{"compound": "Cl on O's site in amorphous In-Ga-Zn oxide (In:Ga:Zn = 1:3:2)", "system": "at an O site originally bonded to Ga at 1.84 Å, Ga at 1.85 Å, Zn at 1.99 Å, Fermi level at the conduction band minimum, against ½Cl2 and ½O2", "method": "DD-PBE0", "remark": "a learned potential made the glass; not checked against measurements; one site in one model", "formation energy (charge +1) [eV]": 2.97}
{"compound": "CH2CCHCC on Al/Ni-terminated NiAl(110)", "method": "rev-vdW-DF2", "remark": "this method missed its lab check", "formation energy (against CH4(g) and H2(g)) [eV]": 6.88}